Calculated properties

[vdW-DF2] VIrRhZn (space group Imm2): average DOS within approximately ±0.4 eV of the Fermi level = 0.773 states/eV per atom
[r2SCAN] Ti4Cr (space group I4/m), -3% biaxial strain in the (001) plane: volume = 15.4 Å³/atom